orthorhombic Cs2NpO6 [Immm, No. 71]
functional: DFT (r2SCAN)
electron effective mass m_n* (density of states): 26 m₀
effective DOS N_c (T = 300 K): 3.4e+21 per cm³
energy difference from the first conduction band to the next with the same spin: 0.47 eV
hole effective mass m_h*: 35 m₀
hole DOS effective mass: 16 m₀
effective DOS N_v (T = 300 K): 1.6e+21 per cm³

Tl2PbCl8 [C2/m]
functional: r2SCAN+rVV10
electron effective mass m_n* (density of states): 1.3 m₀
effective DOS N_c (T = 300 K): 3.6e+19 per cm³
CB1–CB2 separation: 0.02 eV
hole effective mass m_h*: 3.6 m₀
hole DOS effective mass: 8.1 m₀
effective DOS N_v (T = 300 K): 5.8e+20 per cm³

C12H16Cl4N2O6Pt [P-1]
functional: r2SCAN+rVV10
electron effective mass m_n* (density of states): 2.7 m₀
effective DOS N_c (T = 300 K): 1.1e+20 per cm³
CB1–CB2 separation: 0.33 eV
hole DOS effective mass: 23 m₀
effective DOS N_v (T = 300 K): 2.7e+21 per cm³
energy separation between the two highest valence bands: 0.04 eV

monoclinic platinum bromide (PtBr4) [P2/c, No. 13]
functional: r2SCAN+rVV10
electron effective mass m_n* (density of states): 2.8 m₀
effective DOS N_c (T = 300 K): 1.2e+20 per cm³
CB1–CB2 separation: 0.12 eV
hole effective mass m_h*: 1.6 m₀
hole DOS effective mass: 1.6 m₀
effective DOS N_v (T = 300 K): 5.1e+19 per cm³